La2Zn7Ga (space group P-4m2), neutral Zn vacancy (site 3 of 5), 30-atom cell / optPBE-vdW / N(E) within ~0.4 eV of E_F: 0.607 states/eV per atom
AlN (space group F-43m), Pd substituting for Al, 1 in 27 / DFT-r2SCAN / net magnetic moment of the simulation cell (spin only): 3 Bohr magnetons / largest atomic spin magnetic moment: 1.099 Bohr magnetons
(110)-oriented MoPt2 surface (space group Immm, #71), d_slab = 11.3 Å / PET-OMat-S (machine-learned potential) / specific surface energy: 1.94 J/m^2
cristobalite-type GeO2 (space group P41212, #92), Ag(Ge) center, substituted fraction x = 1/8 / DFT-r2SCAN / mean distance between the dopant and its 4 nearest neighbours: 1.958 Å / relative change in volume per atom: 5.062 %
(100)-oriented MgCu5 surface (space group C2/m, #12), d_slab = 15.5 Å / DFT-r2SCAN / average nearest-neighbor distance: 2.503 Å / separation of the film's two opposite outermost atomic planes: 14.06 Å / smallest interatomic separation: 2.414 Å
In2GaAs2Sb (space group I-4m2, #119) / DFT-PBEsol (remark: without LO-TO splitting) / highest Γ-point phonon frequency: 228 cm-1
Cs2BiF6 (space group Fm-3m, #225) / DFT-r2SCAN / mean atomic volume: 22.4 Å^3/atom
ordered Sr0.5Ca0.5Bi3 (space group P4/mmm, #123), Y(Sr) center, substituted fraction x = 1/4 / PET-OMAD-S (machine-learned potential) / substitution energy: 0.23 eV
Al3P2Sb (space group P-4m2, #115), Si(P) center (site 1 of 2), substituted fraction x = 1/16 / SCAN+rVV10 / calculated largest E_g near the Fermi energy: 0.759 eV / calculated E_gap (HOMO-LUMO): 0.000 eV
RhPd (space group P-3m1), (10-10) surface, 9.4 Å film / DFT-HSE06 (remark: doubtful: it includes the strain energy of another functional's geometry) / specific surface energy: 1.58 J/m^2
MgHf2O5 (space group Cmc21, #36), Hf(Mg)^0 center, 32-site supercell / DFT-PBEsol / calculated largest E_g near the Fermi energy: 3.655 eV / calculated E_gap (HOMO-LUMO): 0.620 eV
La2AgCu (space group P4/mmm, #123) / DFT-r2SCAN / N(E) within ~0.2 eV of E_F: 0.910 states/eV per atom / average Fermi velocity: 4.151 10⁵ m/s